Calculated properties

| formula | case | functional | remark | ¹⁷O quadrupolar coupling constant C_Q [MHz] |
|---|---|---|---|---|
| a-InGaO (In:Ga = 1:5) | O atom (bonded to 1 In and 2 Ga at 1.85 to 2.08 Å), non-defective cell, melt-quench realization 6 | HSE06 on r2SCAN geometries | such values missed their lab check; a learned potential made the glass | 5.68 |
| amorphous In-Ga oxide (In:Ga = 2:1) | O atom (bonded to 4 In; 3.18 Å from the defect) at interstitial H (charge -1; as a hydroxyl; nearest metals In at 2.5 Å, In at 2.6 Å, In at 2.7 Å, Ga at 2.8 Å and Ga at 3.1 Å) | HSE06 on r2SCAN geometries | such values missed their lab check; a learned potential made the glass; metals trap two of the electrons, and in HSE06 such forms are almost never as stable as charge +1; includes a lasting rearrangement of the glass | 2.37 |